First-principles data

Task: estimate the r2SCAN+rVV10 result for Mg6GeO8 (Fm-3m) (+1.6% biaxial strain in the (001) plane, other dimensions held).
Answer: electron effective mass 0.36 mₑ

Q: What does GGA-PBEsol give for Sc2InGaO6 (R3, #146)?
A: The electron effective mass is 0.42 mₑ.

Q: What does r²SCAN give for NiCdF6 (R-3) (+2% uniaxial strain along [0001]) (remark: doubtful)?
A: The electron effective mass is 3.78 mₑ.

Q: What does r²SCAN give for Cd2Mg4Se3S3 (P1)?
A: The electron effective mass is 0.22 mₑ.

Q: What does MS-PBEl give for C2N2Te3 (Pnma, #62)?
A: The electron effective mass is 0.64 mₑ.

Q: What does mBJ give for chalcopyrite ZnSiP2 (+1.6% biaxial strain in the (001) plane, other dimensions held)?
A: The electron effective mass is 0.40 mₑ.
As measured, unstrained ZnSiP2 (I-42d) has an electron mass of 0.11 m_e.

Q: What does r²SCAN give for Cs4Ag2PAs (Amm2, #38) (-0.8% biaxial strain in the (100) plane) (remark: doubtful)?
A: The electron effective mass is 0.40 mₑ.

Q: What does WC give for SnZn4S3Se2 (Imm2, #44) (remark: doubtful)?
A: The electron effective mass is 1.57 mₑ.

Q: What does GGA-PBEsol give for Sc3GaAl4N8 (Cm, #8) (-1% biaxial strain in the (010) plane)?
A: The electron effective mass is 0.34 mₑ.

Task: estimate the r²SCAN result for YScSe2O6F2 (Pm, #6) (+0.8% biaxial strain in the (010) plane) (remark: doubtful).
Answer: electron effective mass 2.34 mₑ

Task: estimate the GGA-PBEsol result for Li5PSe (P4/mmm, #123).
Answer: electron effective mass 0.46 mₑ

Task: estimate the vdW-DF-cx result for Li2Ba7Sn2P12O40 (P-1).
Answer: electron effective mass 1.99 mₑ

Q: What does r²SCAN give for CdAuF5 (P-1) (-2.25% biaxial strain in the (001) plane, other dimensions held) (remark: doubtful)?
A: The electron effective mass is 5.41 mₑ.

Task: estimate the r²SCAN result for YTeS (Cm) (remark: doubtful).
Answer: electron effective mass 0.58 mₑ

Task: estimate the r²SCAN result for Hf3Si2O10 (R-3m, #166).
Answer: electron effective mass 1.13 mₑ

Q: What does r²SCAN give for Rb2Ag2HfO4 (C222, #21)?
A: The electron effective mass is 0.44 mₑ.